DFT results

α-cristobalite SiO2(101) with 4.9 single silanols per nm², reaction O-SiH2(NHtBu)* + MeOH → O-SiH2(OMe)* + tBuNH2 (co-reactant's ligand exchange; following O-H* + SiH2(NHtBu)2 → O-SiH2(NHtBu)* + tBuNH2; the grafted Si is bonded to one O of the surface), 1.63 nm² cell
functional: HSE06-D3(BJ)//r2SCAN+rVV10
remark: r2SCAN+rVV10 missed its lab check on barriers; a higher saddle may lie on the way; the by-product is still bonded; the saddle covers only part of the step
transition-state energy relative to the adsorbed products: 0.18 eV

non-crystalline HfO₂ with 6.7 surface OH per nm², reaction O-Hf(C5H5)(NMe2)2* + H2O → O-Hf(C5H5)(NMe2)(OH)* + HNMe2 (co-reactant's ligand exchange; following O-H* + HfCp(NMe2)3 → O-Hf(C5H5)(NMe2)2* + HNMe2; the grafted Hf is bonded to one O and one OH of the surface), cell cross-section 1.19 nm² parallel to the surface
functional: transition-state theory on ωB97M-V//r2SCAN+rVV10
remark: r2SCAN+rVV10 missed its lab check on barriers; a higher saddle may lie on the way; one patch of a glass that a learned potential made; the barrier may be largely the molecule's release from another site
log₁₀ of the first-order rate constant for reaction from the adsorbed state, in s⁻¹, at 400 °C: 6.6